Calculated properties

- hydroxylated α-cristobalite SiO2(101) (single silanols, 4.9 OH/nm²), C atom (in C5H5MgO3; bonded to H, 2 C and Mg) of the adsorbed product of the step O-Mg(C5H5)* + O3 → O-Mg(C5H5O3)* (earlier: MgCp2 binds at O-H and loses Cp as CpH), adsorbed at an areal density of 0.61/nm²: HSE06 ΔSCF on r2SCAN+rVV10 geometries (remark: its lab check passed, but had no case like this; the product may have lower forms) C 1s core ionization energy (relative to the vacuum level of the surface with no adsorbate, calibrated using one experimental peak) 288.40 eV
- Ge(100)-p(2×2) (clean, buckled dimers), band of the C-H stretch of CH3 bonded to N (the 2nd highest in wavenumber of 3 such; 2 modes per cell) at the reacting site after the step Hf(NMe2)4 → Hf(NMe2)3* + NMe2*, slab model with a cell area of 1.3 nm²: PBEsol (remark: another conformer than in r2SCAN+rVV10; the product may have lower forms) intensity-weighted centroid of the harmonic frequencies 2798 cm⁻¹
- gaseous VCl3(NEt2), name: trichloro(diethylamido)vanadium: binary-encounter-Bethe (BEB) theory on Hartree-Fock orbitals with an ωB97M-V threshold (remark: not checked against measurements; its ionization threshold is unsure) electron-impact ionization rate constant (Maxwellian EEDF, Te = 2 eV) 3.8e-16 m³/s, electron-impact ionization rate constant (Maxwellian EEDF, Te = 3 eV) 3.6e-15 m³/s, electron-impact ionization rate constant (Maxwellian EEDF, Te = 5 eV) 2.6e-14 m³/s, electron-impact ionization rate constant (Maxwellian EEDF, Te = 10 eV) 1.5e-13 m³/s
- first saddle point for aqueous HF/H3PO4 cleavage of the Si-N bond of Si(NHSiH3)(OH)2-NHSiH3, a cluster model of SiN_x, with HF as the etchant, 3 further explicit waters, etchant at 1 mol/L, its parts already together, associative path; at this point: Si-F forms and H transfer: B3LYP-D4/C-PCM Si(central)–N(leaving) bond length 1.855 Å, imaginary-mode frequency νi (magnitude) 173 cm⁻¹, forming Si–F bond distance 2.438 Å, angle between the incoming and leaving groups at the reaction center 171 deg
- Ge–Si bond cleavage in GeH(SiH3)(OH)-SiH3 (a cluster model of SiGe) by NH2O⁻ in aqueous solution, 3 additional explicit water molecules, 1 M etchant, direct pathway without adduct formation: ωB97M-V/C-PCM//B3LYP-D4 (remark: this method missed its lab check; the change with temperature is unreliable; ωB97M-V's barriers for Ge and SiGe are far above those from measured etch rates) log₁₀(k_TST/s⁻¹) per bond (80 °C, [etchant] = 1 M) 0.4
- Al(C2H5)2(hfac) adsorbed on Al/Cu-terminated θ-CuAl2(101), hfac: hexafluoroacetylacetonate: rev-vdW-DF2 (remark: this method missed its lab check on binding energies) ΔG of adsorption at 200 °C and a pressure of 10 Pa, harmonic adsorbate model -0.25 eV, ΔG of adsorption at 300 °C and a pressure of 10 Pa, harmonic adsorbate model 0.08 eV, ΔG of adsorption at 400 °C and a pressure of 10 Pa, harmonic adsorbate model 0.41 eV
- a-InGaZnO (In:Ga:Zn = 4:1:1), In atom (bonded to 5 O; 3.14 Å from the defect) at an O vacancy (charge +2; the missing O was bonded to 3 In; nearest metals In at 2.3 Å, In at 2.5 Å, In at 2.8 Å, In at 3.0 Å and In at 3.1 Å): LAK on r2SCAN geometries (remark: such values missed their lab check, which had only other elements; a learned potential made the glass) ¹¹⁵In nuclear quadrupole coupling constant (C_Q) 291 MHz
- a-InGaZnO (In:Ga:Zn = 1:3:2), Ga atom (bonded to 4 O; 3.65 Å from the defect) at interstitial H (charge -1; as a hydroxyl; nearest metals Zn at 2.7 Å, Ga at 2.7 Å, Ga at 2.9 Å, In at 2.9 Å and Ga at 3.2 Å): r2SCAN (remark: such values missed their lab check; a learned potential made the glass; metals trap two of the electrons, and in HSE06 such forms are almost never as stable as charge +1) ⁷¹Ga quadrupolar coupling constant C_Q 19.6 MHz, asymmetry parameter of the nuclear quadrupole interaction 0.89
- GaF3(01-12) at its sixfold site, reaction Ga* + 3 F* + CH3OH(g) → Ga vacancy + GaF2(OCH3)(g) + HF(g) at a top Ga atom (originally bonded to 6 F), 2.01 nm² cell: rev-vdW-DF2//r2SCAN+rVV10 (remark: r2SCAN+rVV10 missed its lab check on which materials etch) total reaction energy per atom removed 3.80 eV
- amorphous organosilicate dielectric (SiCOH) containing one -CH3 group per silicon atom (simulated as Si22C22O33H66), reaction Si-O + H2S → Si-SH + H-O of one molecule with one Si-O bond, lowest value found among bonds of this type: PBE0-D3(BJ) on r2SCAN+rVV10 geometries (remark: the same calculation in r2SCAN+rVV10 missed its lab check on reaction energies; the glass is a bond-switching model) ΔE_rxn (vs. free molecule + empty glass, negative = favourable) -0.02 eV
- a parallel bilayer of MgCl2 on PtSe2 in AbC AbC stacking, sites lettered from the bottom, anions in capitals, strained to a common lattice: LDA (remark: not checked against measurements) vertical distance between the nearest atomic planes of adjacent layers 3.012 Å, change in electrostatic potential from the bottom vacuum to the top vacuum 261.3 mV, interlayer shear mode of rigid layers 18.4 cm⁻¹, rigid-layer breathing mode frequency 32.4 cm⁻¹
- the reaction CH3CH(CH3)O* → CH3CHCH3* + O* on Si/Ti-terminated C54-TiSi2(131) (axes a < b < c): r2SCAN+rVV10//rev-vdW-DF2 (remark: not checked against measurements) ΔE_rxn (species adsorbed separately) -1.08 eV
- bare rutile GeO2(110) slab, etch step PF3(g) → F (on 1 Ge) + PF2 (on 1 O) (PF3 breaking its P-F bond), lateral cell size: 1.07 nm²: r2SCAN+rVV10 (remark: sensitive to the slab's thickness) change in the slab's outward dipole per simulation cell from the unreacted surface to the products before desorption 0.01 e Å
- a-InGaZnO (In:Ga:Zn = 3:2:1), O atom (neighbours Ga at 1.89 Å (which has 4 O), Zn at 1.93 Å (4 O), In at 2.09 Å (6 O)), no defects, quench #5, broadening = 1 eV, energy calibrated to expt. ZnO peak: r2SCAN with a full core hole (remark: such values missed their lab check; a learned potential made the glass) oxygen K-edge XAS onset (0.25 Mb cross-section threshold) 531.78 eV, absorption-weighted mean photon energy ⟨E⟩ at the O K edge from 528 to 548 eV 538.68 eV, O K-edge XAS peak position (1st of 3 peaks) 535.0 eV, energy of the 2nd of 3 peaks in the O K-edge XANES 537.6 eV, photon energy at the 3rd of 3 O K-edge absorption maxima 541.3 eV
- the reaction HCOOH* → CHOH* + O* on Mo(321) precovered with 2.7 CH2CHCH2 per nm², 1.11 nm² cell: rev-vdW-DF2 (remark: this method missed its lab check on clean surfaces' barriers) Ea from the adsorbed reactant 0.21 eV, ETS − E(separately adsorbed products) 1.23 eV, change in transition-state energy from the clean surface, with both energies relative to the gas -0.06 eV
- atomic oxygen adsorbed on the aluminum-terminated (100) surface of NiAl, oxygen coverage of 1.5 nm⁻², most stable position: r2SCAN+rVV10 on rescaled rev-vdW-DF2 geometries (remark: the same calculation in rev-vdW-DF2 missed its lab check on pure metals; the clean slab may be magnetic) E_ads(O) vs. H2O(g) − H2(g) (exothermic if < 0) -1.97 eV
- pristine wurtzite ZnO(10-10), surface Zn atom (bonded to 4 O, and to Ti of the adsorbate; 1.4 Å below the adsorbate-free surface's top heavy atom) beside the adsorbed product of the step Ti(OiPr)4 → Ti(OiPr)3* + OiPr*, adsorbed at an areal density of 0.75/nm²: HSE06 ΔSCF on r2SCAN+rVV10 geometries (remark: its lab check passed, but had no case like this; the product may have lower forms) binding energy offset of the zinc 2p3/2 photoemission peak from the substrate's own peak 0.73 eV
- reaction Zr(CH3CH(CH2)CH3)Cl3* → Zr(CH3C(CH2)CH3)Cl3* + H* on Al-terminated D023-ZrAl3(110): r2SCAN+rVV10//rev-vdW-DF2 (remark: this method puts whole depositions too far uphill) ΔE_rxn (species adsorbed separately) 0.06 eV
- 0.25 ML O(hcp)/Ru(0001)-(2×2), C atom (bonded to 3 H and N) of intact adsorbed HNEtMe, adsorbed at an areal density of 0.99/nm²: r2SCAN+rVV10 C-H bond distance 1.09 Å, C-N bond distance 1.48 Å, vertical position with respect to the top non-H surface atom prior to adsorption 1.9 Å
- amorphous In2O3, O atom (neighbours In at 2.08 Å (which has 5 O), In at 2.13 Å (5 O), In at 2.15 Å (6 O), In at 2.46 Å (6 O); 3.92 Å from the defect) at interstitial H (charge -1; as H on metal; nearest metals In at 2.1 Å, In at 2.2 Å, In at 2.4 Å, In at 2.5 Å and In at 3.2 Å): HSE06 ΔSCF on r2SCAN geometries (remark: not checked against measurements; a learned potential made the glass; usually not the lowest form at this charge; includes a lasting rearrangement of the glass; without the cell's charged background, about 0.2 eV higher per unit of positive charge) O 1s BE shift vs. mean O BE of the defect-free film -0.22 eV
- one Ni adatom on strained Ir(111) (εxx = εyy = +3%): RPBE (remark: not checked against measurements) ΔE_hop, easy direction 0.322 eV
- Cl-for-O substitution in amorphous In-Zn oxide with 2 In to every 1 Zn, on a fourfold O site with Zn (1.96, 2.04 Å) and In (2.13, 2.20 Å) neighbors in the pristine host, Fermi energy at the conduction band edge, with respect to ½Cl2 and ½O2: HSE06 (remark: a learned potential made the glass; not checked against measurements; one site in one model) defect formation energy, q = +1 1.32 eV
- Si(NHSiH3)2(NH2)-NHSiH3 + NH4⁺/HF2⁻ reaction in water (Si–N cleavage, silicon nitride cluster model), 3 extra explicit H2O, [preassociated etchant] = 1 M, associative mechanism: PBE0-D3(BJ)/SMD//B3LYP-D4 (remark: this method missed its lab check) G(reactant complex) − G(separated reactants) at 25 °C -6.4 kJ/mol, ΔG_TS1 relative to the sum of the isolated reactants (Si–F bond making, T = 25 °C) 31.0 kJ/mol, G_rel of the 1st intermediate (adduct, T = 25 °C, referenced to separated reactants) -31.4 kJ/mol, free energy of the hydrogen-transfer transition state TS2 with respect to the isolated reactants at 25 °C -0.5 kJ/mol, free energy of intermediate 2 (an adduct) with respect to the isolated reactants at 25 °C 2.2 kJ/mol, Gibbs free energy change at 25 °C from the isolated reactants to the third transition state (transfer of hydrogen) 8.6 kJ/mol
- gas-phase oxidative addition NbCp(CO)3 + CH4 → NbH(CH3)Cp(CO)3: r2SCAN-D4//ωB97X-D3(BJ) (remark: the same calculation in ωB97M-V missed its lab check on transition metals' reaction enthalpies) ΔrH(298 K) 11.0 kJ/mol
- oxidation of the Si–Ge bond in SiH2(OH)-GeH3 (a cluster model of SiGe) by aqueous H2O2 in the presence of HF, 1 mol dm⁻³ preassociated etchant, 3 further water molecules treated explicitly, oxidation in more than one elementary step: LC-ωPBE-D3(BJ)/SMD//B3LYP-D4 (remark: this method missed its lab check; ωB97M-V's barriers for Ge and SiGe are far above those from measured etch rates) largest free energy barrier at 25 °C measured from the reactants or any preceding minimum 103.1 kJ/mol, log10 of the pseudo-first-order Eyring rate constant per bond in s⁻¹ at 25 °C and 1 mol/L preassociated etchant -5.3
- bare Ni(111) substrate, ordered monolayer of the thiol C11H25NS (R-SH → RS* + ½ H2, R = 11-aminoundecyl), 5.5 molecules/nm², 2 per cell: rev-vdW-DF2 (remark: not checked against measurements) SAM formation energy per molecule vs the unfunctionalized surface and gas-phase precursor (negative if exothermic) -2.65 eV, areal reaction energy ΔE/A (uncoated surface and gas as reference, ΔE < 0 favorable) -14.6 eV/nm², bare-substrate work function 5.37 eV
- hydroxylated α-Al2O3(0001), with 5.1 terminal OH and 5.1 bridging OH per nm², C atom (bonded to H and 2 C; one of 5 alike) of intact adsorbed aniline, coverage 0.73 per nm²: r2SCAN on r2SCAN+rVV10 geometries (remark: at best metastable, as a reacted form is lower; a bond of the surface opens) Q_Bader of C (ground state) -0.11 e, QTAIM charge of C in the presence of the core hole, including the hole's charge -1.23 e, extra electrons in the adsorbate's Bader volumes with the core hole relative to the ground state (overestimate of charge transfer) 0.09, spread of the C 1s initial-state shifts across like atoms (highest minus lowest) 0.18 eV
- cobalt monosilicide (P2_13, No. 198), B20 structure, tension along [110], transverse stresses relaxed: RPBE true stress in tension at 1% strain 2.78 GPa, true stress in tension at 2.5% strain 6.60 GPa, true stress in tension at 5% strain 12.0 GPa, true stress in tension at 7.5% strain 16.5 GPa, true stress in tension at 10% strain 20.0 GPa, true stress in tension at 12.5% strain 22.5 GPa
- ZnInGaO4 (R3m), Pb on In's site, ordered model, charge +1, no free-carrier scattering, 1e20 defects/cm³: PBEsol (partly with r2SCAN force constants) + T-matrix and Boltzmann transport (remark: the same calculation in r2SCAN missed its lab check on dopants that give free carriers; the defect's scattering is probably a little low; the real, disordered material conducts heat much less well) mean defect-induced phonon scattering rate at 0.5 THz 0.016 ns⁻¹, mean defect-induced phonon scattering rate at 1 THz 0.27 ns⁻¹, mean defect-induced phonon scattering rate at 1.5 THz 1.9 ns⁻¹, mean defect-induced phonon scattering rate at 2 THz 36 ns⁻¹, mean defect-induced phonon scattering rate at 3 THz 30 ns⁻¹, mean defect-induced phonon scattering rate at 4 THz 41 ns⁻¹
- Ga-Zn-O in the amorphous phase (Ga:Zn at. ratio 1:2), Zn atom (neighbours O at 2.00, 2.00, 2.02, 2.13 and 2.23 Å; nearest metal Ga at 2.99 Å; 4.88 Å from the defect) at an O vacancy holding one H (charge 0; as H on metal; the missing O was bonded to 1 Ga and 2 Zn; nearest metals Zn at 1.7 Å, Ga at 1.9 Å, Zn at 2.3 Å, Zn at 3.2 Å and Zn at 3.4 Å): LAK on r2SCAN geometries (remark: not checked against measurements; a learned potential made the glass; it may ionize in a larger cell; the isotropic part lacks core polarization; this form is never the stable one in HSE06) a_iso(⁶⁷Zn) 16.1 MHz, principal value of A(⁶⁷Zn) with the smallest magnitude 15.2 MHz, intermediate-magnitude principal value of the ⁶⁷Zn hyperfine tensor 15.5 MHz, ⁶⁷Zn hyperfine principal value (largest in magnitude) 17.7 MHz
- CoCp2 adsorbed on GaN(0001), with NH2 on three in four of the top Ga atoms and NH3 on the rest, adsorbed without dissociation, 0.95/nm²: RPBE-D3//r2SCAN+rVV10 (remark: not checked against measurements; the slab has an unscreened polarization field) Ead (negative values indicate attraction to the surface) -0.42 eV
- ordered AlSb0.125As0.875 (F-43m, No. 216), palladium interstitial, alloy with an ordered atomic arrangement: DD-RSH-CAM (remark: a lower state may be missing; this method missed its lab check on levels) zero-phonon line for electron capture in charge state +1 1.57 eV, Franck-Condon shift dFC for capture of an electron by a center of charge +1 0.21 eV, luminescence band maximum for radiative capture of an electron by the defect with charge +1 1.36 eV, emission bandwidth at 300 K for electron capture by a center of charge +1 0.26 eV